DFT results

Q: What does r²SCAN+rVV10 give for GeCl4 adsorbed on fluorinated monoclinic HfO2(-111), with 18.3 F per nm² (coverage 0.76 per nm², intact) (remark: the surface is metastable, as it has a lower form)?
A: The shortest nonbonded distance from adsorbate Cl to surface Hf is 3.75 Å and the largest change in Ge-Cl bond length on adsorption is 0.020 Å.